Calculated properties

1. tetragonal H5P2Pd12 (P4mm), spin-orbit: if heavy: anisotropic Eliashberg theory in r2SCAN superconducting transition temperature from anisotropic Eliashberg theory in r2SCAN, including any correction for spin-orbit coupling 15.5 K
2. SrTe3 (P-421m): r2SCAN+rVV10 calculated E_g 0.85 eV
3. tetragonal Bi2Mg5Sb8 (I4_122), temperature: 900, bands: hse06, doping: 19: Boltzmann transport at a constant relaxation time (r2SCAN's bands fitted to HSE06's, with spin-orbit coupling) thermopower at 900 K for 10¹⁹ cm⁻³ hole doping within the constant scattering time approximation 480 μV/K, conductivity effective mass m*_c for 10¹⁹ cm⁻³ p-type doping at 900 K 0.87 m_e, p-type complexity factor N_v*K* at 900 K and p = 10¹⁹ cm⁻³ 2.1, (S²σ)_max for hole doping (CRTA, τ = 10 fs, T = 900 K) 33.4 μW/(cm K²), peak thermoelectric power factor (PF) for holes along the most favourable axis at 900 K with a constant relaxation time of 10 fs 40.4 μW/(cm K²), p-type power factor anisotropy at 900 K (best-axis peak over worst-axis value at the same doping) 2.1
4. triclinic As4PdSe8Tl2 (P-1): HSE calculated E_g 1.35 eV